DFT results

(2×2)-O_fcc/Ir(111) at θ_O = 0.25, C atom (bonded to 3 H and N; one of 3 alike) of intact adsorbed NMe3, coverage 0.98 per nm²
functional: r2SCAN ΔSCF on r2SCAN+rVV10 geometries
remark: its lab check passed, but had no case like this
EB(C 1s) (EF = 0, calibrated to one experimental line): 285.05 eV

CoSi2(111) (bare, Si-Co-Si termination), C atom (bonded to O and Co; C-O 1.14 Å, C-Co 1.80 Å; one of 2 alike) of intact adsorbed Co(CO)3(NO), coverage 0.91 per nm²
functional: RPBE ΔSCF on r2SCAN+rVV10 geometries
remark: its lab check passed, but had no case like this; at best metastable, as a reacted form is lower
EB(C 1s) (EF = 0, calibrated to one experimental line): 286.09 eV

p(2×2) asymmetric-dimer reconstruction of clean Si(100), C atom (bonded to 2 H and 2 C; 2.9 Å above the adsorbate-free surface's top heavy atom) of intact adsorbed BuSH, coverage 0.85 per nm²
functional: PBEsol ΔSCF on r2SCAN+rVV10 geometries
remark: its lab check passed, but had no case like this
C 1s core-electron binding energy (CEBE) from the adsorbate-free substrate's vacuum level on a scale anchored to one measured line: 290.13 eV

α-cristobalite SiO2(101) slab terminated by 2.4 Me3SiO and 2.4 OH groups per nm² of surface, surface C atom (bonded to 3 H, and to F of the adsorbate; 1.5 Å above the adsorbate-free surface's top heavy atom) beside reacted ClF3 (split into CH3Cl (with CH3 from the slab, with no bond to the surface), CH3F (with CH3 from the slab, with no bond to the surface) and 2 × F (on Si)), coverage 0.61 per nm²
functional: PBEsol ΔSCF on r2SCAN+rVV10 geometries
remark: its lab check passed, but had no case like this; one of several forms of this termination; other products may be lower
C 1s core-electron binding energy (CEBE) from the adsorbate-free substrate's vacuum level on a scale anchored to one measured line: 291.98 eV

a-Si3N4 surface at coverages of 4.3 nm⁻² for NH2 and 4.3 nm⁻² for NH, C atom (in CO; bonded to O, and to N and Si of the surface) of reacted CO (inserted into a surface Si-N bond), coverage 0.86 per nm²
functional: HSE06 ΔSCF on r2SCAN+rVV10 geometries
remark: its lab check passed, but had no case like this; one small patch, and a learned potential made the glass; the surface is metastable, as it has a lower form; other products may be lower; less sure, as electrons probably drifted into a level that the hole pulls down
C 1s core-electron binding energy (CEBE) from the adsorbate-free substrate's vacuum level on a scale anchored to one measured line: 290.80 eV

bare (111)-oriented rhodium surface, C atom (bonded to 3 H and C; one of 2 alike) of intact adsorbed acetone, coverage 1.01 per nm²
functional: RPBE ΔSCF on r2SCAN+rVV10 geometries
EB(C 1s) (EF = 0, calibrated to one experimental line): 283.95 eV

amorphous HfO2 bearing 6.7 OH groups per square nanometer, C atom (in C3H9Si; bonded to 3 H and Si; one of 3 alike) of the adsorbed product of the step O-H* + SiMe3(NMe2) → O-SiMe3* + HNMe2, coverage 0.84 per nm²
functional: PBEsol ΔSCF on r2SCAN+rVV10 geometries
remark: its lab check passed, but had no case like this; one small patch, and a learned potential made the glass; the product may have lower forms
C 1s core-electron binding energy (CEBE) from the adsorbate-free substrate's vacuum level on a scale anchored to one measured line: 288.51 eV

bare (110)-oriented tungsten surface, C atom (in C3H7Si; bonded to 2 H, C and Si) of reacted Si(nPr)Cl3 (split into C3H7Si (on W) and 3 × Cl (on W)), coverage 0.88 per nm²
functional: PBEsol ΔSCF on r2SCAN+rVV10 geometries
remark: its lab check passed, but had no case like this; other products may be lower
EB(C 1s) (EF = 0, calibrated to one experimental line): 284.09 eV

pristine TiN (100) facet, C atom (bonded to 3 C, and to Ti of the surface) of intact adsorbed benzaldehyde, coverage 0.86 per nm²
functional: PBEsol ΔSCF on r2SCAN+rVV10 geometries
remark: its lab check passed, but had no case like this
EB(C 1s) (EF = 0, calibrated to one experimental line): 285.10 eV

gaseous 1,3-dimethylimidazol-2-ylidene (IMe), C atom (bonded to 3 H and N; one of 2 alike), isolated molecule
functional: r2SCAN ΔSCF on r2SCAN+rVV10 geometries
carbon 1s ionisation energy referred to the vacuum level and calibrated against one measured line: 291.75 eV
C 1s binding energy shift relative to C bonded to 4 H in gas-phase CH4: 0.91 eV
initial-state contribution to the C 1s core-level shift relative to C bonded to 4 H in gas-phase CH4: 1.44 eV
core-hole screening part of the C 1s CLS relative to C coordinated to 4 H in an isolated CH4 molecule: -0.53 eV

amorphous InGaZnO4 bearing 6.9 OH groups per square nanometer, C atom (in C6H17N2OZr; bonded to 3 H and C; one of 2 alike) of the adsorbed product of the step O-Zr(NEtMe)3* + H2O → O-Zr(NEtMe)2(OH)* + HNEtMe (earlier: Zr(NEtMe)4 binds at O-H and loses NEtMe as HNEtMe), coverage 0.86 per nm²
functional: PBEsol ΔSCF on r2SCAN+rVV10 geometries
remark: its lab check passed, but had no case like this; one small patch, and a learned potential made the glass; the surface is metastable, as it has a lower form; the product may have lower forms
C 1s core-electron binding energy (CEBE) from the adsorbate-free substrate's vacuum level on a scale anchored to one measured line: 289.61 eV

gaseous ethylamine (EtNH2), C atom (bonded to 2 H, N and C), isolated molecule
functional: HSE06 ΔSCF on r2SCAN+rVV10 geometries
carbon 1s ionisation energy referred to the vacuum level and calibrated against one measured line: 291.54 eV
C 1s binding energy shift relative to C bonded to 4 H in gas-phase CH4: 0.70 eV